Computed values

According to r2SCAN+rVV10 with HSE06 band edges, 1L-GeSe in contact with tungsten disilicide (110) (remark: this method failed a lab check: a barrier's change between two contacts, against spectra) has an electron barrier of 0.725 eV and a hole barrier of 1.14 eV. At the r2SCAN+rVV10 level, SrLaN<sub>4</sub> [#123] (partner: Cu(111)) shows a work of adhesion to Cu(111) by r2SCAN+rVV10 of 1.27 J/m², a wetting ratio with Cu(111) by r2SCAN+rVV10 of 0.34 and an energy of the interface with Cu(111) by r2SCAN+rVV10 of 1.26 J/m². At the r2SCAN+rVV10 with HSE06 band edges level, a cubic lead sulfide (111)/orthorhombic germanium monosulfide (100) stack shows a valence offset (film less substrate) of 1.22 eV and a conduction offset (film less substrate) of -0.0258 eV. According to r2SCAN+rVV10, hexagonal strontium(10-11) grown on cubic calcium oxide (100) (remark: this method failed a lab check: work of separation) has a work of separation of 0.435 J/m². According to r2SCAN+rVV10, fcc rhodium(111) grown on rhombohedral silver indium oxide (01-12) has a shortest distance across of 2.08 Å and an interface dipole of 0.364 eV. According to r2SCAN+rVV10 with HSE06 band edges, a cubic boron phosphide (110)/trigonal SrMg<sub>2</sub>As<sub>2</sub>(10-11) stack has a valence offset (film less substrate) of -0.940 eV and a conduction offset (film less substrate) of -0.848 eV. According to r2SCAN with hybrid band edges, a-Ti<sub>0.7</sub>Nb<sub>0.3</sub>O<sub>2.15</sub> on a 4H-SiC substrate (remark: a learned potential made the glass) has a hole barrier of 2.26 eV. At the r2SCAN+rVV10 level, hexagonal magnesium(0001) grown on hexagonal zirconium(0001), coincidence cell 3 shows a work of separation of 2.55 J/m², a shortest distance across of 3.21 Å and a contact potential of -0.516 eV. At the r2SCAN+rVV10 level, cubic cadmium telluride (100) grown on cubic calcium selenide (100) shows a work of separation of 0.390 J/m², a shortest distance across of 2.73 Å and an interface dipole of 0.973 eV. At the r2SCAN+rVV10 level, 1L-HfSe<sub>2</sub> in contact with molybdenum disilicide (110) shows a unrelaxed work of separation of 0.722 J/m², a spacing of 2.86 Å, a work function of the contact of 4.14 eV and a change of vacuum level on adding the sheet of 0.706 eV. At the r2SCAN+rVV10 with HSE06 band edges level, Fm-3m Ir(111) on F-43m CdS(111)A (remark: this method failed a lab check: a barrier's change between two metals on one substrate) shows an electron barrier of 1.10 eV and a hole barrier of 1.01 eV. At the r2SCAN+rVV10 with HSE06 band edges level, hexagonal zirconium(10-10)/aragonite-type lanthanum borate (101) (remark: this method failed a lab check: a barrier's change between two metals on one substrate) shows an electron barrier of 1.75 eV and a hole barrier of 4.99 eV. At the r2SCAN+rVV10 level, cubic hafnium dodecaboride (100) grown on fcc nickel(100) shows a work of separation of 4.57 J/m², a shortest distance across of 2.03 Å and a contact potential of -1.09 eV. At the r2SCAN level, Y<sub>2</sub>Hf<sub>2</sub>N<sub>3</sub> [#166] shows a net moment of 0.00 μB/atom. At the r2SCAN+rVV10 with HSE06 band edges level, a cubic carbon(100)/β-Mg<sub>2</sub>V<sub>2</sub>O<sub>7</sub>(010) stack shows a valence offset (film less substrate) of 2.09 eV and a conduction offset (film less substrate) of 3.17 eV. At the r2SCAN+rVV10 with HSE06 band edges level, a molybdenum diselenide/molybdenum disulfide van der Waals heterostructure shows an electron barrier from the lower sheet into the upper of 0.336 eV. According to r2SCAN, Y3Ti on amorphous Al2O3 (remark: a learned potential made the glass) has a work function of the parted electrode of 2.91 eV. At the r2SCAN+rVV10 level, orthorhombic FeAl<sub>3</sub>Si<sub>2</sub>(001) grown on fcc aluminum(100) shows a work of separation of 2.09 J/m², a shortest distance across of 2.44 Å and a contact potential of 0.326 eV. At the r2SCAN+rVV10 level, tetragonal tin(100) grown on hexagonal niobium nitride (10-11), coincidence cell 3 shows a work of separation of 2.69 J/m², a shortest distance across of 2.86 Å and a contact potential of 0.523 eV. According to r2SCAN+rVV10, Im-3m W(110) on I4/mmm OsAl2(001), fit 2 has a shortest distance across of 2.59 Å and an interface dipole of 1.72 eV. At the r2SCAN+rVV10 with HSE06 band edges level, an α-Cr<sub>2</sub>O<sub>3</sub>(0001)/cubic indium phosphide (111)B stack shows a valence offset (film less substrate) of -1.58 eV and a conduction offset (film less substrate) of 1.59 eV. According to r2SCAN+rVV10, Pm-3m LaZn(110) on Fm-3m TiN(100), fit 2 has a work of separation of 1.66 J/m², a shortest distance across of 2.11 Å and a contact potential of 0.285 eV. According to r2SCAN+rVV10, cubic barium zirconate (110) grown on trigonal CuScS<sub>2</sub>(11-20) has a work of separation of 1.42 J/m², a shortest distance across of 2.00 Å and an interface dipole of -1.45 eV. According to r2SCAN+rVV10, trigonal neodymium oxyselenide (01-11) grown on cubic silicon(110), coincidence cell 3 has a work of separation of 1.49 J/m², a shortest distance across of 1.70 Å and an interface dipole of -1.53 eV. At the r2SCAN+rVV10 level, platinum(111) on a Si-terminated lanthanum oxyorthosilicate (010) substrate shows a spacing of 2.04 Å. At the r2SCAN+rVV10 level, trigonal magnesium iodide (0001) grown on monoclinic bismuth oxide (10-1) shows a work of separation of 0.183 J/m², a shortest distance across of 3.41 Å and an interface dipole of -0.139 eV. According to r2SCAN+rVV10, Pnma SrRuO3(010) on Cm InGa3N4(010) [wurtzite (11-20)] (remark: this method failed a lab check: work of separation) has a work of separation of 3.06 J/m². At the r2SCAN+rVV10 with HSE06 band edges level, tetragonal V<sub>3</sub>B<sub>2</sub>(100)/tetragonal neodymium oxybromide (001) (remark: this method failed a lab check: a barrier's change between two metals on one substrate; 4f levels left out) shows an electron barrier of 1.06 eV and a hole barrier of 4.44 eV. At the r2SCAN level, the Ba<sub>3</sub>Ir/a-HfO<sub>2</sub> interface (remark: a learned potential made the glass; this method failed a lab check: effective work function on HfO₂) shows an effective work function of 3.21 eV. According to r2SCAN with HSE06 band edges, the palladium silicide/cadmium telluride (001) contact (remark: this method failed a lab check: a barrier's change between two contacts on one III–V crystal; this method failed a lab check: a barrier's change between two nitrides or other such compounds on Si or Ge) has an electron barrier of 0.552 eV and a hole barrier of 0.691 eV. According to r2SCAN+rVV10 with HSE06 band edges, Ag(001) on ZnTiO3(0001) (ilmenite structure) has an electron barrier of 1.80 eV. According to r2SCAN+rVV10, an aluminum oxychloride/antimony triiodide van der Waals heterostructure has a binding energy of 9.14 meV/Å², a spacing of 3.58 Å and an interface dipole of -0.0579 eV.